DFT results

Formula, Symmetry, System, Functional, Remark, Result
W5Au, Cmmm, -, r2SCAN, -, density of states within about 0.2 eV of the Fermi level 0.502 states/eV per atom
Rb2AuCuSe2, C2/m, -, r2SCAN, -, static permittivity 7.3
tetragonal Nb3Ru4Ag, "I4/mmm, No. 139", -, HSE06, -, density of states within about 0.2 eV of the Fermi level 0.171 states/eV per atom
Ru5Ni, P-6m2, at 20 GPa, PET-OMat-S (machine-learned potential), without LO-TO splitting, top optical phonon 308 cm-1
D03 Mn3Ga, "Fm-3m, No. 225", -, PBEsol, not the ground state, energy of formation -0.02 eV/atom
rhombohedral Cd4BeTe5, "R3m, No. 160", uniaxial [0001] strain of -1%, PBEsol, -, "energy relative to the unstrained cell 0.608 meV/atom; uniaxial stress, positive in tension -0.611 GPa"
orthorhombic PbSi7C2Ge6, "Imm2, No. 44", uniaxial [001] strain of +0.8%, WC, -, theoretical band gap 0.00 eV
rhombohedral Li4NI, "R-3m, No. 166", -, PET-MAD-S 1.6 (machine-learned potential), without LO-TO splitting, top optical phonon 660 cm-1
MgTiPd2, Fm-3m, -, HSE06, -, density of states within about 0.2 eV of the Fermi level 0.558 states/eV per atom; mean Fermi velocity 5.803 10⁵ m/s; shear modulus (Hill average) 37.57 GPa; Young's modulus (Hill average) 103.2 GPa; elastic constant C11 160.7 GPa; elastic constant C12 124.4 GPa
monoclinic AuAg4In, "Pm, No. 6", -, r2SCAN, -, density of states within about 0.4 eV of the Fermi level 0.264 states/eV per atom; highest zone-centre vibration of the computed cell 178.2 cm⁻¹
monoclinic K2HOCl, "P21/m, No. 11", -, PBEsol, -, static permittivity 6.8
monoclinic NiPtTe10, "C2/m, No. 12", -, r2SCAN, -, density of states within about 0.4 eV of the Fermi level 0.381 states/eV per atom; highest zone-centre vibration of the computed cell 211.7 cm⁻¹; energy of mixing from PtTe5 and NiTe5 in the P2/m structure 1.832 meV/atom